Crystal  Space group  Theory  Static dielectric constant κ
KBrCl2  R-3m, No. 166  r2SCAN meta-GGA  6